SrZrAs2 (space group R3m); r²SCAN+rVV10; d$_{NN}$(Zr–As) 2.75 angstrom; d$_{NN}$(Sr–As) 3.07 angstrom
Cu$_2$NiP (space group R3m, no. 160); r2SCAN; ⟨q$_{Bader}$⟩(Ni) -0.01 e; ⟨q$_{Bader}$⟩(Cu) 0.26 e; ⟨q$_{Bader}$⟩(P) -0.51 e
Ni$_3$CoLa$_2$Ge$_4$ (space group P$\bar{4}$m2, no. 115); r2SCAN; plasma frequency ω$_p$ 2.75 eV; RMS Fermi velocity 2.92 ×10⁵ m/s; ρ$_{0λ}$ product 21.4 ×10⁻¹⁶ Ω m²; lowest Drude plasma frequency 2.02 eV; Drude plasma energy (maximum over directions) 3.05 eV; ρλ along the most favorable axis 17.8 ×10⁻¹⁶ Ω m²
Ga$_6$Zn$_2$Ca (space group P4/mmm, no. 123); r2SCAN; spectral reflectance R(λ) at 450 nm 81 %; spectral reflectance R(λ) at 550 nm 81 %; spectral reflectance R(λ) at 633 nm 80 %; spectral reflectance R(λ) at 650 nm 80 %